Q: What does r2SCAN+SOC give for monoclinic Cu2CdSnTeSe3 (Cm) (remark: The undoped crystal's own electrons and holes change the coefficient by 10 μV/K or more up to 10¹⁹ per cm³ at 300 K, up to 10²⁰ at 600 K and up to 10²⁰ at 900 K, and the second set's often at heavier doping and lower temperature too. Those values, of which some even have their sign reversed, hang on the gap, and on giving electrons and holes the same relaxation time. r2SCAN usually makes a gap too narrow. HSE06 gives these bands a gap of 0.53 eV)?
A: The smallest eigenvalue of the σ/τ tensor at zero doping and 300 K is 0.34 ×10¹⁸ per Ω m s, the smallest eigenvalue of the σ/τ tensor at zero doping and 600 K is 1.2 ×10¹⁸ per Ω m s and the smallest eigenvalue of the σ/τ tensor at zero doping and 900 K is 2.6 ×10¹⁸ per Ω m s.

Q: What does r2SCAN+SOC give for monoclinic Ag2CdGeTe2Se2 (C2) (remark: The undoped crystal's own electrons and holes change the coefficient by 10 μV/K or more up to 10¹⁹ per cm³ at 600 K and up to 10²⁰ at 900 K, and the second set's often at heavier doping and lower temperature too. Those values, of which some even have their sign reversed, hang on the gap, and on giving electrons and holes the same relaxation time. r2SCAN usually makes a gap too narrow. HSE06 gives these bands a gap of 0.67 eV)?
A: The largest principal value of the undoped σ/τ tensor at 300 K is 0.0092 ×10¹⁸ per Ω m s, the largest principal value of the undoped σ/τ tensor at 600 K is 0.27 ×10¹⁸ per Ω m s, the largest principal value of the undoped σ/τ tensor at 900 K is 1.0 ×10¹⁸ per Ω m s, the intrinsic conductivity per relaxation time σ/τ at 300 K along the second most conductive axis is 0.0081 ×10¹⁸ per Ω m s, the intrinsic conductivity per relaxation time σ/τ at 600 K along the second most conductive axis is 0.26 ×10¹⁸ per Ω m s and the intrinsic conductivity per relaxation time σ/τ at 900 K along the second most conductive axis is 0.98 ×10¹⁸ per Ω m s.

Task: estimate the HSE06+SOC result for tetragonal barium triselenide (P-421m).
Answer: relaxation-time-normalized electrical conductivity of the undoped crystal parallel to the a axis at 900 K 0.00012 ×10¹⁸ per Ω m s and σcc/τ at zero doping and T = 900 K 6.6e-05 ×10¹⁸ per Ω m s

Task: estimate the r2SCAN+SOC result for BaS3 (P-421m).
Answer: undoped electrical conductivity over relaxation time at 900 K 0.00018 ×10¹⁸ per Ω m s

Q: What does r2SCAN+SOC give for rhombohedral potassium bismuth disulfide (R-3m) (remark: The undoped crystal's own electrons and holes change the coefficient by 10 μV/K or more up to 10¹⁸ per cm³ at 900 K, and the second set's often at heavier doping and lower temperature too. Those values hang on the gap, and on giving electrons and holes the same relaxation time. r2SCAN usually makes a gap too narrow. HSE06 gives these bands a gap of 1.54 eV)?
A: The undoped electrical conductivity over relaxation time at 900 K is 0.012 ×10¹⁸ per Ω m s.

Task: estimate the HSE06+SOC result for rhombohedral InAlO2 (R-3m).
Answer: relaxation-time-normalized electrical conductivity of the undoped crystal parallel to the a axis at 300 K 0.014 ×10¹⁸ per Ω m s, relaxation-time-normalized electrical conductivity of the undoped crystal parallel to the a axis at 600 K 1.1 ×10¹⁸ per Ω m s, relaxation-time-normalized electrical conductivity of the undoped crystal parallel to the a axis at 900 K 5.9 ×10¹⁸ per Ω m s, σcc/τ at zero doping and T = 300 K 0.00028 ×10¹⁸ per Ω m s, σcc/τ at zero doping and T = 600 K 0.030 ×10¹⁸ per Ω m s and σcc/τ at zero doping and T = 900 K 0.16 ×10¹⁸ per Ω m s

Task: estimate the r2SCAN+SOC result for hexagonal SrAgAs (P63/mmc) (remark: The undoped crystal's own electrons and holes change the coefficient by 10 μV/K or more up to 10¹⁸ per cm³ at 300 K, up to 10¹⁹ at 600 K and up to 10¹⁹ at 900 K, and the second set's often at heavier doping and lower temperature too. Those values, of which some even have their sign reversed, hang on the gap, and on giving electrons and holes the same relaxation time. r2SCAN usually makes a gap too narrow. HSE06 gives these bands a gap of 0.32 eV).
Answer: relaxation-time-normalized electrical conductivity of the undoped crystal parallel to the a axis at 300 K 0.26 ×10¹⁸ per Ω m s, relaxation-time-normalized electrical conductivity of the undoped crystal parallel to the a axis at 600 K 1.1 ×10¹⁸ per Ω m s, relaxation-time-normalized electrical conductivity of the undoped crystal parallel to the a axis at 900 K 2.3 ×10¹⁸ per Ω m s, σcc/τ at zero doping and T = 300 K 0.021 ×10¹⁸ per Ω m s, σcc/τ at zero doping and T = 600 K 0.12 ×10¹⁸ per Ω m s and σcc/τ at zero doping and T = 900 K 0.31 ×10¹⁸ per Ω m s

Task: estimate the r2SCAN+SOC result for monoclinic OsPS (P21/c) (remark: The undoped crystal's own electrons and holes change the coefficient by 10 μV/K or more up to 10¹⁹ per cm³ at 900 K, and the second set's often at heavier doping and lower temperature too. Those values hang on the gap, and on giving electrons and holes the same relaxation time. r2SCAN usually makes a gap too narrow. HSE06 gives these bands a gap of 1.56 eV).
Answer: largest principal value of the undoped σ/τ tensor at 600 K 0.0011 ×10¹⁸ per Ω m s, largest principal value of the undoped σ/τ tensor at 900 K 0.050 ×10¹⁸ per Ω m s, intrinsic conductivity per relaxation time σ/τ at 600 K along the second most conductive axis 0.00080 ×10¹⁸ per Ω m s, intrinsic conductivity per relaxation time σ/τ at 900 K along the second most conductive axis 0.037 ×10¹⁸ per Ω m s, smallest eigenvalue of the σ/τ tensor at zero doping and 600 K 0.00039 ×10¹⁸ per Ω m s and smallest eigenvalue of the σ/τ tensor at zero doping and 900 K 0.019 ×10¹⁸ per Ω m s

Task: estimate the HSE06+SOC result for RbYTe2 (P63/mmc).
Answer: undoped electrical conductivity over relaxation time at 900 K 0.00021 ×10¹⁸ per Ω m s

Q: What does r2SCAN+SOC give for orthorhombic Sm4O4Se3 (Amm2)?
A: The relaxation-time-normalized electrical conductivity of the undoped crystal parallel to the a axis at 900 K is 0.0018 ×10¹⁸ per Ω m s, the relaxation-time-normalized electrical conductivity of the undoped crystal parallel to the b axis at 900 K is 0.00021 ×10¹⁸ per Ω m s and the σcc/τ at zero doping and T = 900 K is 2.8e-05 ×10¹⁸ per Ω m s.

Task: estimate the HSE06+SOC result for tetragonal Pt5AlP (P4/mmm).
Answer: relaxation-time-normalized electrical conductivity of the undoped crystal parallel to the a axis at 300 K 160 ×10¹⁸ per Ω m s, relaxation-time-normalized electrical conductivity of the undoped crystal parallel to the a axis at 600 K 160 ×10¹⁸ per Ω m s, relaxation-time-normalized electrical conductivity of the undoped crystal parallel to the a axis at 900 K 170 ×10¹⁸ per Ω m s, σcc/τ at zero doping and T = 300 K 260 ×10¹⁸ per Ω m s, σcc/τ at zero doping and T = 600 K 260 ×10¹⁸ per Ω m s and σcc/τ at zero doping and T = 900 K 260 ×10¹⁸ per Ω m s

Q: What does r2SCAN+SOC give for tetragonal AgCuAl2Te4 (I-42m) (remark: The undoped crystal's own electrons and holes change the coefficient by 10 μV/K or more up to 10¹⁸ per cm³ at 900 K, and the second set's often at heavier doping and lower temperature too. Those values hang on the gap, and on giving electrons and holes the same relaxation time. r2SCAN usually makes a gap too narrow. HSE06 gives these bands a gap of 1.30 eV)?
A: The undoped electrical conductivity over relaxation time at 600 K is 0.00049 ×10¹⁸ per Ω m s and the undoped electrical conductivity over relaxation time at 900 K is 0.020 ×10¹⁸ per Ω m s.

Task: estimate the r2SCAN+SOC result for monoclinic ZrTi2Ni4As4 (Pm) (remark: The undoped crystal's own electrons and holes change the coefficient by 10 μV/K or more up to 10²¹ per cm³ at 300 K, up to 10²¹ at 600 K and up to 10²¹ at 900 K, and the second set's often at heavier doping and lower temperature too. Those values, of which some even have their sign reversed, hang on the overlap, and on giving electrons and holes the same relaxation time. r2SCAN can close a real gap. HSE06 gives these bands no gap).
Answer: smallest eigenvalue of the σ/τ tensor at zero doping and 300 K 10 ×10¹⁸ per Ω m s, smallest eigenvalue of the σ/τ tensor at zero doping and 600 K 13 ×10¹⁸ per Ω m s and smallest eigenvalue of the σ/τ tensor at zero doping and 900 K 15 ×10¹⁸ per Ω m s

Task: estimate the HSE06 result for hexagonal SmMgGa (P-62m).
Answer: undoped electrical conductivity over relaxation time at 300 K 40 ×10¹⁸ per Ω m s, undoped electrical conductivity over relaxation time at 600 K 41 ×10¹⁸ per Ω m s and undoped electrical conductivity over relaxation time at 900 K 44 ×10¹⁸ per Ω m s

Task: estimate the HSE06+SOC result for trigonal Mg2ZnP2 (P3m1).
Answer: relaxation-time-normalized electrical conductivity of the undoped crystal parallel to the a axis at 900 K 0.00044 ×10¹⁸ per Ω m s and σcc/τ at zero doping and T = 900 K 0.00052 ×10¹⁸ per Ω m s

Task: estimate the r2SCAN+SOC result for BiCuSnS4 (Imma) (remark: The undoped crystal's own electrons and holes change the coefficient by 10 μV/K or more up to 10²⁰ per cm³ at 300 K, up to 10²⁰ at 600 K and up to 10²¹ at 900 K, and the second set's often at heavier doping and lower temperature too. Those values, of which some even have their sign reversed, hang on the overlap, and on giving electrons and holes the same relaxation time. r2SCAN can close a real gap. HSE06 gives these bands a gap of 0.29 eV).
Answer: relaxation-time-normalized electrical conductivity of the undoped crystal parallel to the a axis at 300 K 3.8 ×10¹⁸ per Ω m s, relaxation-time-normalized electrical conductivity of the undoped crystal parallel to the a axis at 600 K 7.6 ×10¹⁸ per Ω m s, relaxation-time-normalized electrical conductivity of the undoped crystal parallel to the a axis at 900 K 12 ×10¹⁸ per Ω m s, relaxation-time-normalized electrical conductivity of the undoped crystal parallel to the b axis at 300 K 2.0 ×10¹⁸ per Ω m s, relaxation-time-normalized electrical conductivity of the undoped crystal parallel to the b axis at 600 K 5.1 ×10¹⁸ per Ω m s and relaxation-time-normalized electrical conductivity of the undoped crystal parallel to the b axis at 900 K 9.8 ×10¹⁸ per Ω m s

Q: What does r2SCAN+SOC give for tetragonal Ga4GeSb2Se (I-42m) (remark: The undoped crystal's own electrons and holes change the coefficient by 10 μV/K or more up to 10¹⁹ per cm³ at 600 K and up to 10¹⁹ at 900 K, and the second set's often at heavier doping and lower temperature too. Those values, of which some even have their sign reversed, hang on the gap, and on giving electrons and holes the same relaxation time. r2SCAN usually makes a gap too narrow. HSE06 gives these bands a gap of 0.58 eV)?
A: The undoped electrical conductivity over relaxation time at 300 K is 0.010 ×10¹⁸ per Ω m s, the undoped electrical conductivity over relaxation time at 600 K is 0.31 ×10¹⁸ per Ω m s and the undoped electrical conductivity over relaxation time at 900 K is 1.3 ×10¹⁸ per Ω m s.

Task: estimate the r2SCAN+SOC result for Ba2Si (Pnma) (remark: The undoped crystal's own electrons and holes change the coefficient by 10 μV/K or more up to 10¹⁸ per cm³ at 300 K, up to 10¹⁹ at 600 K and up to 10²⁰ at 900 K, and the second set's often at heavier doping and lower temperature too. Those values, of which some even have their sign reversed, hang on the gap, and on giving electrons and holes the same relaxation time. r2SCAN usually makes a gap too narrow. HSE06 gives these bands a gap of 0.32 eV).
Answer: relaxation-time-normalized electrical conductivity of the undoped crystal parallel to the a axis at 300 K 0.043 ×10¹⁸ per Ω m s, relaxation-time-normalized electrical conductivity of the undoped crystal parallel to the a axis at 600 K 0.50 ×10¹⁸ per Ω m s, relaxation-time-normalized electrical conductivity of the undoped crystal parallel to the a axis at 900 K 1.6 ×10¹⁸ per Ω m s, relaxation-time-normalized electrical conductivity of the undoped crystal parallel to the b axis at 300 K 0.097 ×10¹⁸ per Ω m s, relaxation-time-normalized electrical conductivity of the undoped crystal parallel to the b axis at 600 K 1.0 ×10¹⁸ per Ω m s and relaxation-time-normalized electrical conductivity of the undoped crystal parallel to the b axis at 900 K 2.8 ×10¹⁸ per Ω m s

Q: What does r2SCAN+SOC give for monoclinic Cu2ZnGeTe2S2 (C2) (remark: The undoped crystal's own electrons and holes change the coefficient by 10 μV/K or more up to 10¹⁹ per cm³ at 600 K and up to 10²⁰ at 900 K, and the second set's often at heavier doping and lower temperature too. Those values, of which some even have their sign reversed, hang on the gap, and on giving electrons and holes the same relaxation time. r2SCAN usually makes a gap too narrow. HSE06 gives these bands a gap of 0.93 eV)?
A: The undoped electrical conductivity over relaxation time at 300 K is 0.0024 ×10¹⁸ per Ω m s, the undoped electrical conductivity over relaxation time at 600 K is 0.20 ×10¹⁸ per Ω m s and the undoped electrical conductivity over relaxation time at 900 K is 1.2 ×10¹⁸ per Ω m s.

Task: estimate the r2SCAN+SOC result for Cu2TiS3 (C2/m) (remark: The undoped crystal's own electrons and holes change the coefficient by 10 μV/K or more up to 10¹⁹ per cm³ at 600 K and up to 10²⁰ at 900 K, and the second set's often at heavier doping and lower temperature too. Those values hang on the gap, and on giving electrons and holes the same relaxation time. r2SCAN usually makes a gap too narrow. HSE06 gives these bands a gap of 1.03 eV).
Answer: undoped electrical conductivity over relaxation time at 300 K 0.0017 ×10¹⁸ per Ω m s, undoped electrical conductivity over relaxation time at 600 K 0.22 ×10¹⁸ per Ω m s and undoped electrical conductivity over relaxation time at 900 K 1.3 ×10¹⁸ per Ω m s

Task: estimate the r2SCAN+SOC result for rhombohedral Hg5Se4S (R3m) (remark: The undoped crystal's own electrons and holes change the coefficient by 10 μV/K or more up to 10¹⁹ per cm³ at 300 K, up to 10²⁰ at 600 K and up to 10²⁰ at 900 K, and the second set's often at heavier doping and lower temperature too. Those values, of which some even have their sign reversed, hang on the overlap, and on giving electrons and holes the same relaxation time. r2SCAN can close a real gap. HSE06 gives these bands no gap).
Answer: relaxation-time-normalized electrical conductivity of the undoped crystal parallel to the a axis at 300 K 0.98 ×10¹⁸ per Ω m s, relaxation-time-normalized electrical conductivity of the undoped crystal parallel to the a axis at 600 K 2.5 ×10¹⁸ per Ω m s, relaxation-time-normalized electrical conductivity of the undoped crystal parallel to the a axis at 900 K 4.4 ×10¹⁸ per Ω m s, σcc/τ at zero doping and T = 300 K 0.61 ×10¹⁸ per Ω m s, σcc/τ at zero doping and T = 600 K 1.9 ×10¹⁸ per Ω m s and σcc/τ at zero doping and T = 900 K 3.4 ×10¹⁸ per Ω m s

Task: estimate the HSE06+SOC result for orthorhombic YPtGe2 (Immm).
Answer: σcc/τ at zero doping and T = 300 K 220 ×10¹⁸ per Ω m s, σcc/τ at zero doping and T = 600 K 220 ×10¹⁸ per Ω m s and σcc/τ at zero doping and T = 900 K 220 ×10¹⁸ per Ω m s

Q: What does r2SCAN+SOC give for rhombohedral Hg4ZnTe5 (R3m) (remark: The undoped crystal's own electrons and holes change the coefficient by 10 μV/K or more up to 10¹⁹ per cm³ at 300 K, up to 10¹⁹ at 600 K and up to 10²⁰ at 900 K, and the second set's often at heavier doping and lower temperature too. Those values, of which some even have their sign reversed, hang on the overlap, and on giving electrons and holes the same relaxation time. r2SCAN can close a real gap)?
A: The undoped electrical conductivity over relaxation time at 300 K is 0.57 ×10¹⁸ per Ω m s, the undoped electrical conductivity over relaxation time at 600 K is 1.5 ×10¹⁸ per Ω m s and the undoped electrical conductivity over relaxation time at 900 K is 2.6 ×10¹⁸ per Ω m s.

Task: estimate the r2SCAN+SOC result for monoclinic indium sesquiselenide (Cc) (remark: The undoped crystal's own electrons and holes change the coefficient by 10 μV/K or more up to 10¹⁸ per cm³ at 900 K, and the second set's often at heavier doping and lower temperature too. Those values hang on the gap, and on giving electrons and holes the same relaxation time. r2SCAN usually makes a gap too narrow. HSE06 gives these bands a gap of 1.43 eV).
Answer: largest principal value of the undoped σ/τ tensor at 600 K 0.00032 ×10¹⁸ per Ω m s, largest principal value of the undoped σ/τ tensor at 900 K 0.015 ×10¹⁸ per Ω m s, intrinsic conductivity per relaxation time σ/τ at 600 K along the second most conductive axis 0.00023 ×10¹⁸ per Ω m s, intrinsic conductivity per relaxation time σ/τ at 900 K along the second most conductive axis 0.012 ×10¹⁸ per Ω m s, smallest eigenvalue of the σ/τ tensor at zero doping and 600 K 0.00022 ×10¹⁸ per Ω m s and smallest eigenvalue of the σ/τ tensor at zero doping and 900 K 0.011 ×10¹⁸ per Ω m s